Simulation summary

RPBE//r2SCAN+rVV10 run on otherwise hydrogen-covered silicon (001)-(2×1) surface with SB steps in the nonrebonded configuration, reaction SiH3CH3(g) → SiH3* + CH3* (dissociative adsorption) at two neighbouring atoms of a step's edge (bare Si and bare Si), 4.73 nm² slab cell (remark: not checked against measurements) finished: adsorption energy before reaction, E(adsorbed) − E(separated) = 0.22 eV, energy change on going from the separated reactants to the product = -1.42 eV